Relaxed structures from a DFT study of the step SiH3* → SiH2* + H* (earlier: SiH4 dissociates at its bond to H) on bare Rh(111)

They can include metastable forms, forms that only their symmetry keeps from distorting, and reference structures, such as a clean host or a free molecule. Many lattices were held, and may come from another functional. Learned potentials proposed many of the starting structures, and made any amorphous part.

A slab (4 H, 64 Rh and 1 Si atoms), relaxed in r2SCAN+rVV10 with the first 32 atoms held:
69
Lattice="10.7142 0 0 -5.3571 9.2788 0 0 0 20" pbc="T T F"
Rh 0 1.546 4.75
Rh 2.679 1.546 4.75
Rh 5.357 1.546 4.75
Rh 8.036 1.546 4.75
Rh -1.339 3.866 4.75
Rh 1.339 3.866 4.75
Rh 4.018 3.866 4.75
Rh 6.696 3.866 4.75
Rh -2.679 6.186 4.75
Rh 0 6.186 4.75
Rh 2.679 6.186 4.75
Rh 5.357 6.186 4.75
Rh -4.018 8.506 4.75
Rh -1.339 8.506 4.75
Rh 1.339 8.506 4.75
Rh 4.018 8.506 4.75
Rh 1.339 0.773 6.937
Rh 4.018 0.773 6.937
Rh 6.696 0.773 6.937
Rh 9.375 0.773 6.937
Rh 0 3.093 6.937
Rh 2.679 3.093 6.937
Rh 5.357 3.093 6.937
Rh 8.036 3.093 6.937
Rh -1.339 5.413 6.937
Rh 1.339 5.413 6.937
Rh 4.018 5.413 6.937
Rh 6.696 5.413 6.937
Rh -2.679 7.732 6.937
Rh 0 7.732 6.937
Rh 2.679 7.732 6.937
Rh 5.357 7.732 6.937
Rh 0.005 0.009 9.102
Rh 2.669 0.011 9.099
Rh 5.351 0.004 9.094
Rh 8.034 0.005 9.099
Rh -1.332 2.323 9.1
Rh 1.334 2.323 9.121
Rh 4.004 2.323 9.099
Rh 6.692 2.316 9.093
Rh -2.669 4.634 9.094
Rh 0.001 4.632 9.1
Rh 2.673 4.63 9.101
Rh 5.343 4.635 9.095
Rh -4.021 6.973 9.095
Rh -1.338 6.964 9.093
Rh 1.334 6.958 9.099
Rh 4.008 6.965 9.091
Rh 6.686 3.878 11.246
Rh -2.694 6.189 11.246
Rh 5.352 6.189 11.242
Rh 5.381 1.561 11.278
Rh 7.987 1.569 11.279
Rh -1.387 3.894 11.259
Rh 4.043 3.89 11.256
Rh -0.043 6.217 11.279
Rh 2.698 6.213 11.277
Rh -4.025 8.472 11.256
Rh -1.34 8.478 11.278
Rh 1.33 8.511 11.255
Rh 4.004 8.475 11.277
Rh -0.048 1.531 11.356
Rh 2.709 1.529 11.364
Rh 1.329 3.915 11.356
H 4.009 0.778 12.31
H 9.348 0.775 12.296
H 1.324 5.435 12.296
Si 1.328 2.326 12.993
H 1.324 2.329 14.484

A slab (4 H, 64 Rh and 1 Si atoms), relaxed in rev-vdW-DF2 with the first 32 atoms held:
69
Lattice="10.7142 0 0 -5.3571 9.2788 0 0 0 20" pbc="T T F"
Rh 0 1.546 4.75
Rh 2.679 1.546 4.75
Rh 5.357 1.546 4.75
Rh 8.036 1.546 4.75
Rh -1.339 3.866 4.75
Rh 1.339 3.866 4.75
Rh 4.018 3.866 4.75
Rh 6.696 3.866 4.75
Rh -2.679 6.186 4.75
Rh 0 6.186 4.75
Rh 2.679 6.186 4.75
Rh 5.357 6.186 4.75
Rh -4.018 8.506 4.75
Rh -1.339 8.506 4.75
Rh 1.339 8.506 4.75
Rh 4.018 8.506 4.75
Rh 1.339 0.773 6.937
Rh 4.018 0.773 6.937
Rh 6.696 0.773 6.937
Rh 9.375 0.773 6.937
Rh 0 3.093 6.937
Rh 2.679 3.093 6.937
Rh 5.357 3.093 6.937
Rh 8.036 3.093 6.937
Rh -1.339 5.413 6.937
Rh 1.339 5.413 6.937
Rh 4.018 5.413 6.937
Rh 6.696 5.413 6.937
Rh -2.679 7.732 6.937
Rh 0 7.732 6.937
Rh 2.679 7.732 6.937
Rh 5.357 7.732 6.937
Rh 0.003 0.009 9.114
Rh 2.669 0.01 9.112
Rh 5.35 0.004 9.106
Rh 8.032 0.005 9.112
Rh -1.334 2.323 9.113
Rh 1.334 2.322 9.133
Rh 4.004 2.323 9.112
Rh 6.691 2.317 9.104
Rh -2.672 4.636 9.104
Rh 0 4.633 9.113
Rh 2.672 4.632 9.114
Rh 5.343 4.638 9.106
Rh -4.023 6.972 9.106
Rh -1.34 6.965 9.104
Rh 1.333 6.959 9.112
Rh 4.008 6.965 9.104
Rh 5.379 1.56 11.295
Rh 7.989 1.568 11.296
Rh -1.385 3.893 11.278
Rh 4.04 3.888 11.277
Rh 6.686 3.878 11.265
Rh -2.694 6.189 11.265
Rh -0.042 6.216 11.296
Rh 2.696 6.211 11.294
Rh 5.352 6.189 11.263
Rh -4.025 8.475 11.277
Rh -1.34 8.479 11.296
Rh 1.331 8.511 11.275
Rh 4.005 8.477 11.294
Rh -0.047 1.531 11.369
Rh 2.709 1.529 11.375
Rh 1.329 3.914 11.369
H 9.352 0.775 12.338
H 1.324 5.429 12.339
H 4.01 0.779 12.351
Si 1.329 2.326 13.029
H 1.327 2.327 14.532

A slab (4 H, 64 Rh and 1 Si atoms), relaxed in PBEsol with the first 32 atoms held:
69
Lattice="10.7142 0 0 -5.3571 9.2788 0 0 0 20" pbc="T T F"
Rh 0 1.546 4.75
Rh 2.679 1.546 4.75
Rh 5.357 1.546 4.75
Rh 8.036 1.546 4.75
Rh -1.339 3.866 4.75
Rh 1.339 3.866 4.75
Rh 4.018 3.866 4.75
Rh 6.696 3.866 4.75
Rh -2.679 6.186 4.75
Rh 0 6.186 4.75
Rh 2.679 6.186 4.75
Rh 5.357 6.186 4.75
Rh -4.018 8.506 4.75
Rh -1.339 8.506 4.75
Rh 1.339 8.506 4.75
Rh 4.018 8.506 4.75
Rh 1.339 0.773 6.937
Rh 4.018 0.773 6.937
Rh 6.696 0.773 6.937
Rh 9.375 0.773 6.937
Rh 0 3.093 6.937
Rh 2.679 3.093 6.937
Rh 5.357 3.093 6.937
Rh 8.036 3.093 6.937
Rh -1.339 5.413 6.937
Rh 1.339 5.413 6.937
Rh 4.018 5.413 6.937
Rh 6.696 5.413 6.937
Rh -2.679 7.732 6.937
Rh 0 7.732 6.937
Rh 2.679 7.732 6.937
Rh 5.357 7.732 6.937
Rh 0.005 0.007 9.085
Rh 2.667 0.009 9.081
Rh 5.351 0.004 9.075
Rh 8.032 0.005 9.08
Rh -1.335 2.326 9.083
Rh 1.334 2.323 9.095
Rh 4.004 2.325 9.081
Rh 6.691 2.318 9.072
Rh -2.672 4.635 9.074
Rh -0.003 4.633 9.083
Rh 2.675 4.632 9.085
Rh 5.343 4.637 9.075
Rh -4.022 6.972 9.075
Rh -1.341 6.965 9.072
Rh 1.333 6.96 9.08
Rh 4.008 6.965 9.072
Rh 5.381 1.558 11.236
Rh 7.99 1.566 11.236
Rh -1.389 3.895 11.221
Rh 4.046 3.888 11.22
Rh 6.686 3.877 11.206
Rh -2.693 6.189 11.207
Rh -0.04 6.216 11.236
Rh 2.697 6.211 11.234
Rh 5.353 6.188 11.204
Rh -4.023 8.47 11.22
Rh -1.337 8.48 11.236
Rh 1.332 8.51 11.217
Rh 4.006 8.477 11.235
Rh -0.049 1.529 11.3
Rh 2.713 1.527 11.302
Rh 1.33 3.917 11.3
H 4.011 0.778 12.263
H 9.351 0.774 12.251
H 1.326 5.433 12.251
Si 1.333 2.323 12.938
H 1.334 2.323 14.443

A slab (4 H, 64 Rh and 1 Si atoms), relaxed in r2SCAN+rVV10 with the first 32 atoms held:
69
Lattice="10.7142 0 0 -5.3571 9.2788 0 0 0 18" pbc="T T F"
Rh 0 1.546 4.75
Rh 2.679 1.546 4.75
Rh 5.357 1.546 4.75
Rh 8.036 1.546 4.75
Rh -1.339 3.866 4.75
Rh 1.339 3.866 4.75
Rh 4.018 3.866 4.75
Rh 6.696 3.866 4.75
Rh -2.679 6.186 4.75
Rh 0 6.186 4.75
Rh 2.679 6.186 4.75
Rh 5.357 6.186 4.75
Rh -4.018 8.506 4.75
Rh -1.339 8.506 4.75
Rh 1.339 8.506 4.75
Rh 4.018 8.506 4.75
Rh 1.339 0.773 6.937
Rh 4.018 0.773 6.937
Rh 6.696 0.773 6.937
Rh 9.375 0.773 6.937
Rh 0 3.093 6.937
Rh 2.679 3.093 6.937
Rh 5.357 3.093 6.937
Rh 8.036 3.093 6.937
Rh -1.339 5.413 6.937
Rh 1.339 5.413 6.937
Rh 4.018 5.413 6.937
Rh 6.696 5.413 6.937
Rh -2.679 7.732 6.937
Rh 0 7.732 6.937
Rh 2.679 7.732 6.937
Rh 5.357 7.732 6.937
Rh 0.011 0.007 9.099
Rh 2.666 0.01 9.106
Rh 5.347 0.002 9.094
Rh 8.034 0.005 9.098
Rh -1.331 2.325 9.098
Rh 1.337 2.32 9.112
Rh 4.003 2.324 9.099
Rh 6.692 2.317 9.084
Rh -2.671 4.637 9.091
Rh -0.001 4.631 9.099
Rh 2.674 4.629 9.099
Rh 5.346 4.639 9.093
Rh -4.019 6.972 9.099
Rh -1.342 6.965 9.093
Rh 1.332 6.958 9.097
Rh 4.012 6.963 9.085
Rh 6.685 3.872 11.242
Rh 5.339 6.183 11.245
Rh 5.383 1.563 11.27
Rh 7.987 1.568 11.276
Rh -1.384 3.89 11.253
Rh 4.042 3.889 11.254
Rh -2.692 6.156 11.267
Rh -0.03 6.212 11.28
Rh 2.698 6.212 11.273
Rh -4.056 8.488 11.288
Rh -1.315 8.489 11.306
Rh 1.331 8.509 11.254
Rh 4.002 8.474 11.273
Rh -0.048 1.534 11.352
Rh 2.707 1.547 11.362
Rh 1.329 3.912 11.356
H -2.696 7.704 12.249
H 4.052 0.776 12.296
H 9.309 0.756 12.277
H 1.329 5.472 12.284
Si 1.324 2.325 13.02

A slab (4 H, 64 Rh and 1 Si atoms), relaxed in rev-vdW-DF2 with the first 32 atoms held:
69
Lattice="10.7142 0 0 -5.3571 9.2788 0 0 0 18" pbc="T T F"
Rh 0 1.546 4.75
Rh 2.679 1.546 4.75
Rh 5.357 1.546 4.75
Rh 8.036 1.546 4.75
Rh -1.339 3.866 4.75
Rh 1.339 3.866 4.75
Rh 4.018 3.866 4.75
Rh 6.696 3.866 4.75
Rh -2.679 6.186 4.75
Rh 0 6.186 4.75
Rh 2.679 6.186 4.75
Rh 5.357 6.186 4.75
Rh -4.018 8.506 4.75
Rh -1.339 8.506 4.75
Rh 1.339 8.506 4.75
Rh 4.018 8.506 4.75
Rh 1.339 0.773 6.937
Rh 4.018 0.773 6.937
Rh 6.696 0.773 6.937
Rh 9.375 0.773 6.937
Rh 0 3.093 6.937
Rh 2.679 3.093 6.937
Rh 5.357 3.093 6.937
Rh 8.036 3.093 6.937
Rh -1.339 5.413 6.937
Rh 1.339 5.413 6.937
Rh 4.018 5.413 6.937
Rh 6.696 5.413 6.937
Rh -2.679 7.732 6.937
Rh 0 7.732 6.937
Rh 2.679 7.732 6.937
Rh 5.357 7.732 6.937
Rh 0.008 0.007 9.112
Rh 2.666 0.008 9.118
Rh 5.347 0.002 9.108
Rh 8.033 0.005 9.111
Rh -1.334 2.325 9.111
Rh 1.336 2.321 9.123
Rh 4.004 2.324 9.111
Rh 6.692 2.318 9.097
Rh -2.675 4.639 9.101
Rh -0.003 4.633 9.111
Rh 2.674 4.631 9.112
Rh 5.346 4.64 9.104
Rh -4.021 6.971 9.111
Rh -1.343 6.965 9.106
Rh 1.331 6.959 9.11
Rh 4.01 6.964 9.097
Rh 5.382 1.563 11.29
Rh 7.991 1.567 11.295
Rh -1.381 3.889 11.272
Rh 4.039 3.887 11.274
Rh 6.686 3.872 11.26
Rh -2.692 6.159 11.286
Rh -0.027 6.209 11.296
Rh 2.698 6.209 11.292
Rh 5.34 6.183 11.264
Rh -4.054 8.492 11.306
Rh -1.315 8.49 11.324
Rh 1.334 8.508 11.273
Rh 4.004 8.477 11.291
Rh -0.043 1.537 11.363
Rh 2.703 1.547 11.369
Rh 1.33 3.907 11.368
H 4.05 0.779 12.336
H 9.317 0.76 12.32
H 1.331 5.464 12.327
H -2.694 7.703 12.295
Si 1.327 2.323 13.07

A slab (4 H, 64 Rh and 1 Si atoms), relaxed in PBEsol with the first 32 atoms held:
69
Lattice="10.7142 0 0 -5.3571 9.2788 0 0 0 18" pbc="T T F"
Rh 0 1.546 4.75
Rh 2.679 1.546 4.75
Rh 5.357 1.546 4.75
Rh 8.036 1.546 4.75
Rh -1.339 3.866 4.75
Rh 1.339 3.866 4.75
Rh 4.018 3.866 4.75
Rh 6.696 3.866 4.75
Rh -2.679 6.186 4.75
Rh 0 6.186 4.75
Rh 2.679 6.186 4.75
Rh 5.357 6.186 4.75
Rh -4.018 8.506 4.75
Rh -1.339 8.506 4.75
Rh 1.339 8.506 4.75
Rh 4.018 8.506 4.75
Rh 1.339 0.773 6.937
Rh 4.018 0.773 6.937
Rh 6.696 0.773 6.937
Rh 9.375 0.773 6.937
Rh 0 3.093 6.937
Rh 2.679 3.093 6.937
Rh 5.357 3.093 6.937
Rh 8.036 3.093 6.937
Rh -1.339 5.413 6.937
Rh 1.339 5.413 6.937
Rh 4.018 5.413 6.937
Rh 6.696 5.413 6.937
Rh -2.679 7.732 6.937
Rh 0 7.732 6.937
Rh 2.679 7.732 6.937
Rh 5.357 7.732 6.937
Rh 0.01 0.006 9.08
Rh 2.665 0.008 9.087
Rh 5.347 0.002 9.075
Rh 8.032 0.005 9.078
Rh -1.334 2.327 9.081
Rh 1.336 2.321 9.09
Rh 4.003 2.326 9.081
Rh 6.692 2.319 9.065
Rh -2.674 4.639 9.07
Rh -0.004 4.632 9.081
Rh 2.676 4.629 9.081
Rh 5.347 4.64 9.073
Rh -4.021 6.971 9.078
Rh -1.343 6.965 9.073
Rh 1.331 6.959 9.079
Rh 4.011 6.963 9.065
Rh 5.383 1.56 11.23
Rh 7.99 1.566 11.234
Rh -1.386 3.891 11.217
Rh 4.044 3.888 11.217
Rh 6.685 3.872 11.202
Rh -2.692 6.161 11.225
Rh -0.027 6.21 11.237
Rh 2.697 6.21 11.231
Rh 5.337 6.182 11.205
Rh -4.054 8.485 11.247
Rh 1.334 8.507 11.215
Rh 4.002 8.476 11.23
Rh -0.053 1.53 11.297
Rh 2.713 1.541 11.302
Rh 1.33 3.916 11.301
Rh -1.316 8.489 11.264
H 9.315 0.756 12.236
H 1.331 5.465 12.243
H -2.69 7.705 12.212
H 4.052 0.775 12.254
Si 1.327 2.322 12.96
